initially adsorbate-free p(2×2) asymmetric-dimer Si(100) slab with F added at an areal density of 13.5 nm⁻², one impact of a neutral 25 eV H atom, projectile launched perpendicular to the surface, aimed to miss fluorine at height 1.0 Å by 0.72 Å and silicon at depth 0.2 Å by 1.81 Å, 0 K substrate, negative depths lie above the highest host atom
functional: r²SCAN molecular dynamics
remark: the slab is thin for this impact; one trajectory, not a mean
depth z of the projectile 5.7 fs into the simulation: -0.01 angstrom
depth z of the projectile 6.6 fs into the simulation: 0.60 angstrom
depth z of the projectile 12.5 fs into the simulation: 4.37 angstrom
depth z of the projectile 15.4 fs into the simulation: 4.79 angstrom
depth z of the projectile 25.3 fs into the simulation: 7.24 angstrom
depth z of the projectile 34.7 fs into the simulation: 9.30 angstrom

amorphous mixed oxide of indium, gallium and zinc in the atomic proportions 2:3:1, O atom (neighbours Ga at 1.82 Å (which has 4 O), Ga at 1.91 Å (5 O), In at 2.17 Å (6 O)), pristine, quenched model 6, 1 eV broadening, energies calibrated against the measured ZnO peak
functional: LAK with a full core hole on r²SCAN geometries
remark: such values missed their lab check; a learned potential made the glass
onset energy of the oxygen K-edge NEXAFS spectrum at the 0.25 Mb level: 532.57 eV
absorption-weighted mean photon energy ⟨E⟩ at the O K edge from 528 to 548 eV: 538.95 eV
energy position of peak 1 of 2 in the O K-edge X-ray absorption near-edge structure: 534.0 eV
O K-edge XAS peak position (peak 2 of 2): 539.2 eV

SiC (space group F-43m), substitutional N on the Si site at a perfect screw dislocation, Burgers vector 1/2⟨110⟩, line along ⟨110⟩, core structure: glide set, reconstructed with a double period, one defect per 12.3 Å of line
functional: HSE06 on r²SCAN geometries
remark: the same calculation in r2SCAN missed its lab check in Si; the core shifts or is rebuilt, so it depends on the defects' spacing
binding energy to the dislocation in charge state +1 (positive = attractive): 2.59 eV
binding energy to the dislocation in charge state 0 (positive = attractive): 2.74 eV

Si2CN4 (space group Aea2), Cr at the C position, μ_Cr = -1.75 eV and μ_C = 0 eV, referenced to the elements
functional: r²SCAN with HSE06 band edges
remark: the host itself is unstable; the chemical potentials are unsure; not converged with the cell's size; not checked against measurements
formation energy E_f of the defect with charge +2 for a Fermi level at the top of the valence band: 1.50 eV
formation energy E_f of the defect with charge +1 for a Fermi level at the top of the valence band: 2.08 eV
formation energy E_f of the defect with charge 0 for a Fermi level at the top of the valence band: 4.09 eV
formation energy E_f of the defect with charge -1 for a Fermi level at the top of the valence band: 7.76 eV
formation energy E_f of the defect with charge -2 for a Fermi level at the top of the valence band: 11.96 eV
formation energy ΔE_f with the Fermi level at the center of the bandgap: 4.09 eV

bare wurtzite ZnO(10-10) surface, F atom (in F5W; bonded to W; F-W 1.87 Å) of the adsorbed product of the step WF6 → WF5* + F*, surface coverage 0.75 nm⁻²
functional: r²SCAN ΔSCF on r²SCAN+rVV10 geometries
remark: its lab check passed, but had no case like this; the product may have lower forms; less sure, as electrons probably drifted into a level that the hole pulls down
E_B(F 1s) (adsorbate-free surface E_vac = 0, calibrated to one experimental line): 690.22 eV

TiSi2 (space group Fddd), randomly distributed substitutional W on Ti sites, Ti-site fraction 19%, overall site fraction 6.2/100
functional: DFT-PBEsol
root mean square deviation (RMSD) of atomic positions from the lattice sites: 0.02 angstrom
maximum principal strain relative to the perfect crystal at equal volume, in any cell, ±2 percentage points: 0.3 %

alpha-Al2O3 (space group R-3c), Ta at the Al position, M_tot = 3 μ_B at q = -1, M_tot = 2 μ_B at q = -2
functional: HISS
remark: such values missed their lab check
E_rel (q = -1, from the q = -2 geometry): 2.51 eV

reaction Ru(hfac)2(CO)2* → Ru(hfac)(CO)2* + hfac* on Ru(0001) precovered with 5.0 O per nm², 1.59 nm² cell, hfac: hexafluoroacetylacetonate
functional: harmonic transition-state theory on RPBE//rev-vdW-DF2
remark: the barrier may be too high, as the path starts above the reactants' lowest state; any barrier to entering the layer is left out; DFT didn't follow the whole path; may be too fast, as any rise to the separated fragments isn't counted
log10 of the probability of reaction per impinging gas molecule at 300 °C, provided the layer does not block it: -30.2

[Ge(C3H2O4)2(OH)2]²⁻ anion in water, octahedral, singlet, ligand bound by 4 carboxyl O; ligand, in any protonation state: malonate
functional: B3LYP-D4/C-PCM with no outer waters
maximum harmonic frequency ω_max: 3806 cm^-1

GaN, complex formed by Mn at the Ga position and Al at the Ga position, charge -1, spin 5/2, about C1 symmetry, nucleus: Ga with 4 N at 1.90 to 1.96 Å, 3.2 Å from the atom with the most spin
functional: PBEsol on HSE06 geometries
remark: the isotropic part lacks core polarization
isotropic hyperfine parameter a(⁶⁹Ga): 11.6 MHz
axial hyperfine coupling constant b of ⁶⁹Ga (with A∥ = a + 2b): 0.57 MHz

amorphous mixed oxide of indium, gallium and zinc in the atomic proportions 1:1:2, O atom (neighbours Ga at 1.97 Å (which has 4 O), Ga at 1.98 Å (4 O), Zn at 1.99 Å (4 O), In at 2.31 Å (5 O); 1.99 Å from the defect) at an O vacancy (charge +2; the missing O was bonded to 1 Ga and 3 Zn; nearest metals Zn at 1.7 Å, Zn at 2.4 Å, Ga at 2.4 Å, Zn at 3.0 Å and Ga at 3.3 Å), broadened by 1 eV, energy scale aligned to the experimental peak of ZnO
functional: LAK with a full core hole on r²SCAN geometries
remark: not checked against measurements; a learned potential made the glass; includes a lasting rearrangement of the glass
oxygen K-edge photoabsorption cross section at peak 1 of 4: 0.97 Mb
O K-edge XANES peak height (absolute cross section, 2nd of 4 peaks): 0.59 Mb
peak absorption cross section σ_peak at the oxygen K edge (3rd peak out of 4): 0.57 Mb
oxygen K-edge X-ray absorption cross section at peak 4 of 4: 0.54 Mb

Mg_3 cluster on the clean NiAl(110) surface, most stable configuration found, no reaction with the surface
functional: RPBE
remark: the same calculation in r2SCAN+rVV10 missed its lab check
−E_form per atom of the adsorbed cluster, relative to isolated adatoms (positive = stable): 0.05 eV
E_(N−1) + E_1 − E_N (adsorbed clusters and isolated adatom): 0.12 eV
per-atom energy with the bulk metal as zero: -0.07 eV
E_bind per atom, free-atom reference (positive = stable): 1.40 eV